compound	functional	remark	result	experiment
I-42d silver gallium selenide (110) grown on I-42d silver aluminum selenide (110), coincidence cell 2	r2SCAN+rVV10 with HSE06 band edges	not checked against measurements	hole barrier from AgGaSe2 into AgAlSe2 0.33 eV; electron barrier from AgAlSe2 into AgGaSe2 -0.59 eV	-
Fm-3m HgF2(100) on Fm-3m MnSe(100)	r2SCAN+rVV10 with HSE06 band edges	-	hole barrier from HgF2 into MnSe -1.97 eV; electron barrier from MnSe into HgF2 -1.68 eV	-
Fm-3m GeTe(100) on F-43m SiGe(110)	r2SCAN+rVV10 with HSE06 band edges	-	hole barrier from GeTe into SiGe 0.58 eV; electron barrier from SiGe into GeTe -0.15 eV	-
P42/mnm magnesium fluoride (110) grown on 4H silicon carbide (10-10)	r2SCAN+rVV10 with HSE06 band edges	-	hole barrier from MgF2 into SiC -5.57 eV; electron barrier from SiC into MgF2 0.92 eV	-
I-42d silver gallium telluride (110) grown on I-42d silver indium selenide (110)	r2SCAN+rVV10 with HSE06 band edges	not checked against measurements	hole barrier from AgGaTe2 into AgInSe2 0.57 eV; electron barrier from AgInSe2 into AgGaTe2 0.74 eV	-
C2/m arsenic telluride (001) grown on P21/c lanthanum oxyorthosilicate (10-1)	r2SCAN+rVV10 with HSE06 band edges	-	hole barrier from As2Te3 into La2SiO5 2.70 eV; electron barrier from La2SiO5 into As2Te3 -2.88 eV	-
Pnma yttrium scandate (100) grown on P2/c gadolinium tantalate (001)	r2SCAN+rVV10 with HSE06 band edges	4f levels left out	hole barrier from YScO3 into GdTaO4 0.76 eV; electron barrier from GdTaO4 into YScO3 1.46 eV	-
Fd-3m silicon(110) grown on F-43m gallium arsenide (110)	r2SCAN+rVV10	-	hole barrier from Si into GaAs -0.26 eV	the interface of Si with GaAs: valence band offset = 0.05 eV (in size, GaAs layer deposited on Si, strain state unknown)
Fm-3m hafnium oxide (110) grown on R3m barium titanate (11-20)	r2SCAN+rVV10 with HSE06 band edges	-	hole barrier from HfO2 into BaTiO3 0.12 eV; electron barrier from BaTiO3 into HfO2 1.88 eV	-
P63/m LaBr3(11-20) on I4/mmm Ca4As2O(001)	r2SCAN+rVV10 with HSE06 band edges	-	hole barrier from LaBr3 into Ca4As2O -3.37 eV; electron barrier from Ca4As2O into LaBr3 -0.83 eV	-
I-42d copper aluminum disulfide (110) grown on F-43m gallium phosphide (110)	r2SCAN+rVV10 with HSE06 band edges	not checked against measurements	hole barrier from CuAlS2 into GaP -0.60 eV; electron barrier from GaP into CuAlS2 0.32 eV	-
Fd-3m Ge(111) on Pnma YF3(101)	r2SCAN+rVV10 with HSE06 band edges	-	hole barrier from Ge into YF3 6.79 eV; electron barrier from YF3 into Ge -2.85 eV	-
F-43m NbRuSb(100) grown on I4/mcm strontium disulfide (001)	r2SCAN+rVV10 with HSE06 band edges	-	hole barrier from NbRuSb into SrS2 -0.16 eV; electron barrier from SrS2 into NbRuSb -1.54 eV	-
F-43m beryllium telluride (110) grown on P4/nmm lanthanum oxyfluoride (100)	r2SCAN+rVV10 with HSE06 band edges	-	hole barrier from BeTe into LaOF 3.16 eV; electron barrier from LaOF into BeTe -0.85 eV	-
Fd-3m lanthanum hafnate (110) grown on F-43m aluminum antimonide (110)	r2SCAN+rVV10 with HSE06 band edges	-	hole barrier from La2Hf2O7 into AlSb -2.97 eV; electron barrier from AlSb into La2Hf2O7 1.38 eV	-
I-42d zinc tin phosphide (100) grown on Fd-3m silicon(100), coincidence cell 3	r2SCAN+rVV10 with HSE06 band edges	this method missed its lab check	hole barrier from ZnSnP2 into Si 0.06 eV; electron barrier from Si into ZnSnP2 0.66 eV	-